* Ge1 Na2 Pu1 Te4 (#10): r2SCAN+rVV10 net spin moment 0.00 μB/atom